{"compound": "t-ZrO₂", "method": "DFT-LDA", "remark": "doubtful: it includes the strain energy of another functional's geometry", "total energy relative to the CaF₂-type structure [meV per atom]": -14.51}
{"compound": "m-HfO₂", "method": "GGA-PBEsol", "remark": "doubtful: it includes the strain energy of another functional's geometry", "total energy relative to the CaF₂-type structure [meV per atom]": -58.71}